First-principles data

Formula & Space group & Theory & Result \\
\hline
orthorhombic intermetallic Nd$_{2}$Co$_{2}$Al & #71 & r²SCAN & C11 119 GPa; C12 59.0 GPa; C13 47.6 GPa; C22 114 GPa; C23 56.8 GPa; C33 97.7 GPa \\
tetragonal CoGeON & #123 & r²SCAN & magnetic moment 0.00 μB/atom \\
rhombohedral TiTa(PO$_{4}$)$_{3}$ & #161 & r²SCAN & magnitude of the Ta quadrupole coupling constant 398 MHz; highest-frequency Ta NQR line 85.3 MHz; phosphorus electric field gradient (V$_{zz}$) -2.08 ×10²¹ V/m²; asymmetry parameter of the electric field gradient at P 0.32 \\
monoclinic C$_{18}$H$_{20}$O$_{8}$P$_{2}$Pb & #5 & r2SCAN+rVV10 & C44 8.2 GPa; C55 7.8 GPa; C66 4.4 GPa; C15 1.6 GPa; C25 -1.0 GPa; C35 1.5 GPa \\